{"compound": "RbAuTe", "space_group": "Pmma, No. 51", "system": "p-type conduction", "method": "r2SCAN + SOC", "remark": "The undoped crystal's own electrons and holes change the coefficient by 10 μV/K or more up to 10¹⁸ per cm³ at 900 K, and the second set's often at heavier doping and lower temperature too. Those values hang on the gap, and on giving electrons and holes the same relaxation time. r2SCAN usually makes a gap too narrow. HSE06 gives these bands a gap of 1.40 eV", "thermopower at 600 K for a doping level of 1e+18 cm⁻³ [μV/K]": 625, "thermopower at 600 K for a doping level of 1e+19 cm⁻³ [μV/K]": 427, "thermopower at 600 K for a doping level of 1e+20 cm⁻³ [μV/K]": 233, "thermopower at 600 K for a doping level of 1e+21 cm⁻³ [μV/K]": 57}
{"compound": "Ba4PdO6", "space_group": "R-3c, No. 167", "system": "p-type conduction", "method": "r2SCAN + SOC", "thermopower at 600 K for a doping level of 1e+18 cm⁻³ [μV/K]": 642, "thermopower at 600 K for a doping level of 1e+19 cm⁻³ [μV/K]": 444, "thermopower at 600 K for a doping level of 1e+20 cm⁻³ [μV/K]": 253, "thermopower at 600 K for a doping level of 1e+21 cm⁻³ [μV/K]": 105}
{"compound": "SrCaMgP2", "space_group": "Cmc2_1, No. 36", "system": "p-type conduction", "method": "HSE06 + SOC", "thermopower at 600 K for a doping level of 1e+18 cm⁻³ [μV/K]": 547, "thermopower at 600 K for a doping level of 1e+19 cm⁻³ [μV/K]": 351, "thermopower at 600 K for a doping level of 1e+20 cm⁻³ [μV/K]": 175, "thermopower at 600 K for a doping level of 1e+21 cm⁻³ [μV/K]": 80}
{"compound": "Be2SeS", "space_group": "P-4m2", "system": "holes", "method": "r2SCAN + SOC", "thermopower at 600 K for a doping level of 1e+18 cm⁻³ [μV/K]": 608, "thermopower at 600 K for a doping level of 1e+19 cm⁻³ [μV/K]": 412, "thermopower at 600 K for a doping level of 1e+20 cm⁻³ [μV/K]": 233, "thermopower at 600 K for a doping level of 1e+21 cm⁻³ [μV/K]": 99}
{"compound": "Al(OH)2Br·2H2O", "space_group": "C2/c", "system": "electrons", "method": "r2SCAN + SOC", "thermopower at 600 K for a doping level of 1e+18 cm⁻³ [μV/K]": -478, "thermopower at 600 K for a doping level of 1e+19 cm⁻³ [μV/K]": -283, "thermopower at 600 K for a doping level of 1e+20 cm⁻³ [μV/K]": -113}
{"compound": "Li2Sb", "space_group": "P-62c", "system": "holes", "method": "r2SCAN + SOC", "remark": "The undoped crystal's own electrons and holes change the coefficient by 10 μV/K or more up to 10²¹ per cm³ at 300 K, up to 10²¹ at 600 K and up to 10²¹ at 900 K, and the second set's often at heavier doping and lower temperature too. Those values, of which some even have their sign reversed, hang on the overlap, and on giving electrons and holes the same relaxation time. r2SCAN can close a real gap. HSE06 gives these bands no gap", "thermopower at 600 K for a doping level of 1e+18 cm⁻³ [μV/K]": 0, "thermopower at 600 K for a doping level of 1e+19 cm⁻³ [μV/K]": 0, "thermopower at 600 K for a doping level of 1e+20 cm⁻³ [μV/K]": 1, "thermopower at 600 K for a doping level of 1e+21 cm⁻³ [μV/K]": 0}
{"compound": "SmTe2", "space_group": "P4/nmm, No. 129", "system": "electron carriers", "method": "r2SCAN + SOC", "remark": "The undoped crystal's own electrons and holes change the coefficient by 10 μV/K or more up to 10²⁰ per cm³ at 300 K, up to 10²¹ at 600 K and up to 10²¹ at 900 K, and the second set's often at heavier doping and lower temperature too. Those values, of which some even have their sign reversed, hang on the overlap, and on giving electrons and holes the same relaxation time. r2SCAN can close a real gap", "thermopower at 600 K for a doping level of 1e+18 cm⁻³ [μV/K]": 2, "thermopower at 600 K for a doping level of 1e+19 cm⁻³ [μV/K]": 2, "thermopower at 600 K for a doping level of 1e+20 cm⁻³ [μV/K]": 2, "thermopower at 600 K for a doping level of 1e+21 cm⁻³ [μV/K]": 0}
{"compound": "Ba2Cu2O5", "space_group": "Pna21", "system": "electrons", "method": "r2SCAN + SOC", "remark": "The undoped crystal's own electrons and holes change the coefficient by 10 μV/K or more up to 10¹⁸ per cm³ at 900 K, and the second set's often at heavier doping and lower temperature too. Those values hang on the gap, and on giving electrons and holes the same relaxation time. r2SCAN usually makes a gap too narrow. HSE06 gives these bands a gap of 2.54 eV; The electrons are so heavy that they may hop rather than move in bands, which the calculation assumes", "thermopower at 600 K for a doping level of 1e+18 cm⁻³ [μV/K]": -795, "thermopower at 600 K for a doping level of 1e+19 cm⁻³ [μV/K]": -597, "thermopower at 600 K for a doping level of 1e+20 cm⁻³ [μV/K]": -398, "thermopower at 600 K for a doping level of 1e+21 cm⁻³ [μV/K]": -199}